Calculated properties

intermetallic LaPdCu (P-62m, no. 189) / r2SCAN meta-GGA / heat of formation: -0.5 eV/atom
Ag₈BiRh₇S₁₆ (silver bismuth rhodium sulfide) (Cm, no. 8) / r2SCANh / heat of formation: -0.5 eV/atom
AlB15Se16 (Cm) / r2SCAN+D4 / heat of formation: -0.2 eV/atom
Sr₆BeSi₆O₁₈ (P1, no. 1) / r2SCAN meta-GGA / heat of formation: -3.1 eV/atom
Cu3Au-type TiZn₃, non-spin-polarized / r2SCAN meta-GGA / heat of formation: -0.2 eV/atom
intermetallic Pt₆Cu₂Al (P4₂/mnm, no. 136) / r2SCAN meta-GGA / heat of formation: -0.4 eV/atom
Zn₃Te₂Se (Cc, no. 9) / r2SCANh / heat of formation: -0.7 eV/atom
AgMgGaTe3 (P-4) / HSE06+D3 / heat of formation: -0.5 eV/atom